Simulation summary

Crystal & Space group & Method & Mean electron effective mass [electron masses] \\
\hline
AlSbSe$_{3}$ & C2/m & rVV10 & 0.74 \\